Calculated properties

r²SCAN predicts that the 12 O atoms (those within 4 Å of the defect) at an O vacancy holding one H (charge +1; as H on metal; the missing O was bonded to 2 Ga and 1 Zn; nearest metals Ga at 1.9 Å, Ga at 2.0 Å, Zn at 2.6 Å, Zn at 3.0 Å and Zn at 3.4 Å) in amorphous Ga-Zn oxide (Ga:Zn = 1:5) (remark: not checked against measurements; a learned potential made the glass; without the cell's charged background, about 0.2 eV higher per unit of positive charge) has a mean initial-state chemical shift in O 1s binding energy with respect to the same sites in the defect-free host of 0.26 eV.

G0W0@ωB97X-D3(BJ)//ωB97X-D3(BJ) gives gaseous Ge(OEt)3 (name: triethoxogermanium) (remark: not checked against measurements) an EB of occupied level 13 (numbered from the HOMO, degenerate levels grouped) of 15.6 eV, an EB of occupied level 14 (numbered from the HOMO, degenerate levels grouped) of 15.7 eV, an EB of occupied level 15 (numbered from the HOMO, degenerate levels grouped) of 16.4 eV, an EB of occupied level 16 (numbered from the HOMO, degenerate levels grouped) of 17.8 eV, an EB of occupied level 17 (numbered from the HOMO, degenerate levels grouped) of 20.3 eV and an EB of occupied level 18 (numbered from the HOMO, degenerate levels grouped) of 20.7 eV.